DFT results

ionization equilibrium C2H5NO2 ⇌ H⁺ + C2H4NO2⁻ (aqueous), ligand, in any protonation state: acetohydroxamate / PBE0-D3(BJ)/SMD//B3LYP-D4 with 12 explicit outer waters (remark: the method's mean absolute error on like measurements is 1.6 log units) / pK_a at 25 °C: 6.0
the aqueous equilibrium [CdCl3(H2O)3]⁻ ⇌ [CdCl3(OH)]²⁻ + 2 H2O + H⁺ / r2SCAN-D4/SMD//B3LYP-D4 with no outer waters and a literature proton hydration energy (remark: the same calculation in ωB97M-V/SMD missed its lab check; the method's mean absolute error on like measurements is 4.0 log units) / pK_a at 25 °C: 11.1
the aqueous equilibrium [AgCl(H2O)3] ⇌ [AgCl(OH)]⁻ + 2 H2O + H⁺ / PBE0-D3(BJ)/SMD//B3LYP-D4 with 12 explicit outer waters (remark: the same calculation in ωB97M-V/SMD missed its lab check; the method's mean absolute error on like measurements is 2.2 log units) / pK_a at 25 °C: 8.6
the aqueous equilibrium [W(OH)3(H2O)3]⁺ ⇌ [W(OH)4(H2O)2] + H⁺ / LC-ωPBE-D3(BJ)/SMD//B3LYP-D4 with no outer waters and a literature proton hydration energy (remark: the same calculation in ωB97M-V/SMD missed its lab check; the method's mean absolute error on like measurements is 4.1 log units) / pK_a at 25 °C: 4.7
solution-phase equilibrium [WF6(OH)]⁻ ⇄ [WOF6]²⁻ + H⁺ (solvent: water) / LC-ωPBE-D3(BJ)/SMD//B3LYP-D4 with no outer waters and a literature proton hydration energy (remark: the same calculation in ωB97M-V/SMD missed its lab check; the method's mean absolute error on like measurements is 4.1 log units) / pK_a at 25 °C: -5.8
aqueous acid–base equilibrium [NbO(C2O4)(OH)(H2O)2] ⇌ H⁺ + [NbO(C2O4)(OH)2(H2O)]⁻, ligand, in any protonation state: oxalate / ωB97M-V/SMD//B3LYP-D4 with 12 explicit outer waters (remark: this method missed its lab check; the method's mean absolute error on like measurements is 1.6 log units) / pK_a at 25 °C: 0.0 / ΔG°_rxn(25 °C): -0.1 kJ mol⁻¹
ionization equilibrium [Cd(OH)(H2O)5]⁺ ⇌ H⁺ + [Cd(OH)2(H2O)3] + H2O in aqueous media / LC-ωPBE-D3(BJ)/SMD//B3LYP-D4 with no outer waters and a literature proton hydration energy (remark: the same calculation in ωB97M-V/SMD missed its lab check; the method's mean absolute error on like measurements is 4.1 log units) / pK_a at 25 °C: 11.1
the aqueous equilibrium [CdCl(H2O)5]⁺ ⇌ [CdCl(OH)(H2O)4] + H⁺ / r2SCAN-D4/SMD//B3LYP-D4 with 12 explicit outer waters (remark: the same calculation in ωB97M-V/SMD missed its lab check; the method's mean absolute error on like measurements is 2.6 log units) / pK_a at 25 °C: 9.4
reaction [HfCl(OH)(H2O)6]²⁺ ⇌ [HfCl(OH)2(H2O)4]⁺ + H2O + H⁺ in aqueous solution / r2SCAN-D4/SMD//B3LYP-D4 with no outer waters and a literature proton hydration energy (remark: the same calculation in ωB97M-V/SMD missed its lab check; the method's mean absolute error on like measurements is 4.0 log units) / pK_a at 25 °C: -2.1
the aqueous equilibrium [CuF2(H2O)4] ⇌ [CuF2(OH)(H2O)]⁻ + 2 H2O + H⁺ / PBE0-D3(BJ)/SMD//B3LYP-D4 with no outer waters and a literature proton hydration energy (remark: the same calculation in ωB97M-V/SMD missed its lab check; the method's mean absolute error on like measurements is 4.1 log units) / pK_a at 25 °C: 9.6
reaction [La(OH)(H2O)7]²⁺ ⇌ [La(OH)2(H2O)5]⁺ + H2O + H⁺ in aqueous solution / ωB97M-V/C-PCM//B3LYP-D4 with no outer waters and a literature proton hydration energy (remark: the same calculation in ωB97M-V/SMD missed its lab check) / pK_a at 25 °C: 9.7
the aqueous equilibrium [Ga(C3H2O4)(H2O)4]⁺ ⇌ [Ga(C3H2O4)(OH)(H2O)3] + H⁺, ligand, in any protonation state: malonate / DLPNO-CCSD(T)/CBS//B3LYP-D4 plus ωB97M-V/SMD solvation with no outer waters and a literature proton hydration energy (remark: the same calculation in ωB97M-V/SMD missed its lab check; the method's mean absolute error on like measurements is 4.4 log units) / pK_a at 25 °C: 1.1
the aqueous equilibrium C2H6NO2⁺ ⇌ C2H5NO2 + H⁺, ligand, in any protonation state: glycinate / DLPNO-CCSD(T)/CBS//B3LYP-D4 plus ωB97M-V/SMD solvation with no outer waters and a literature proton hydration energy (remark: the same calculation in ωB97M-V/SMD missed its lab check; the method's mean absolute error on like measurements is 3.2 log units) / pK_a at 25 °C: 3.1
the aqueous equilibrium [PbCl2(H2O)] ⇌ [PbCl2(OH)]⁻ + H⁺ / ωB97M-V/C-PCM//B3LYP-D4 with no outer waters and a literature proton hydration energy (remark: the same calculation in ωB97M-V/SMD missed its lab check) / pK_a at 25 °C: 4.9
reaction [Fe(C2H5NO2)(OH)(H2O)4]²⁺ ⇌ [Fe(C2H4NO2)(OH)(H2O)3]⁺ + H2O + H⁺ in aqueous solution, ligand, in any protonation state: glycinate / PBE0-D3(BJ)/SMD//B3LYP-D4 with no outer waters and a literature proton hydration energy (remark: the same calculation in ωB97M-V/SMD missed its lab check; the method's mean absolute error on like measurements is 4.1 log units) / pK_a at 25 °C: 0.9
the aqueous equilibrium [CuF(H2O)5]⁺ ⇌ [CuF(OH)(H2O)3] + H2O + H⁺ / r2SCAN-D4/SMD//B3LYP-D4 with 12 explicit outer waters (remark: the same calculation in ωB97M-V/SMD missed its lab check; the method's mean absolute error on like measurements is 2.6 log units) / pK_a at 25 °C: 3.9
conversion of aqueous [Zn(NH3)3(H2O)3]²⁺ to [Zn(NH3)3(OH)]⁺ and H⁺ accompanied by loss of 2 H2O molecules / ωB97M-V/SMD//B3LYP-D4 with 12 explicit outer waters (remark: this method missed its lab check; the method's mean absolute error on like measurements is 1.6 log units) / pK_a at 25 °C: 8.1 / ΔG°_rxn(25 °C): 46.2 kJ mol⁻¹
the aqueous equilibrium [WO2(H2PO4)(OH)(H2O)2] ⇌ [WO2(HPO4)(OH)(H2O)2]⁻ + H⁺, ligand, in any protonation state: phosphate / r2SCAN-D4/SMD//B3LYP-D4 with 12 explicit outer waters (remark: the same calculation in ωB97M-V/SMD missed its lab check; the method's mean absolute error on like measurements is 2.6 log units) / pK_a at 25 °C: -2.1
acid dissociation C6H8NO6⁻ ⇌ C6H7NO6²⁻ + H⁺ in aqueous solution, ligand, in any protonation state: nitrilotriacetate / LC-ωPBE-D3(BJ)/SMD//B3LYP-D4 with no outer waters and a literature proton hydration energy (remark: the same calculation in ωB97M-V/SMD missed its lab check; the method's mean absolute error on like measurements is 3.8 log units) / pK_a at 25 °C: 5.3
the aqueous equilibrium [Si(C6H4O2)(OH)3]⁻ ⇌ [SiO(C6H4O2)(OH)2]²⁻ + H⁺, ligand, in any protonation state: catecholate / ωB97M-V/SMD//B3LYP-D4 with 12 explicit outer waters (remark: this method missed its lab check; the method's mean absolute error on like measurements is 1.6 log units) / pK_a at 25 °C: 12.6 / ΔG°_rxn(25 °C): 71.6 kJ mol⁻¹
ionization equilibrium [Al(C2H6O7P2)(H2O)5]⁺ ⇌ H⁺ + [Al(C2H5O7P2)(H2O)4] + H2O in aqueous media, ligand, in any protonation state: 1-hydroxyethane-1,1-diphosphonate / ωB97M-V/SMD//B3LYP-D4 with no outer waters and a literature proton hydration energy (remark: this method missed its lab check; the method's mean absolute error on like measurements is 4.1 log units) / pK_a at 25 °C: -3.5 / ΔG°_rxn(25 °C): -19.8 kJ mol⁻¹
acid dissociation [MgF(H2O)5]⁺ ⇌ [MgF(OH)(H2O)4] + H⁺ in water / ωB97M-V/SMD//B3LYP-D4 with no outer waters and a literature proton hydration energy (remark: this method missed its lab check; the method's mean absolute error on like measurements is 4.1 log units) / pK_a at 25 °C: 13.8 / ΔG°_rxn(25 °C): 78.9 kJ mol⁻¹
aqueous acid–base equilibrium [Ru(C2H5O7P2)(H2O)4] ⇌ H⁺ + [Ru(C2H5O7P2)(OH)(H2O)3]⁻, ligand, in any protonation state: 1-hydroxyethane-1,1-diphosphonate / LC-ωPBE-D3(BJ)/SMD//B3LYP-D4 with no outer waters and a literature proton hydration energy (remark: the same calculation in ωB97M-V/SMD missed its lab check; the method's mean absolute error on like measurements is 4.1 log units) / pK_a at 25 °C: 4.4
ionization of [Sn(NH3)2(H2O)2]²⁺ in water to H⁺ and the conjugate base [Sn(NH3)2(OH)(H2O)]⁺ / PBE0-D3(BJ)/SMD//B3LYP-D4 with 12 explicit outer waters (remark: the same calculation in ωB97M-V/SMD missed its lab check; the method's mean absolute error on like measurements is 2.2 log units) / pK_a at 25 °C: 0.9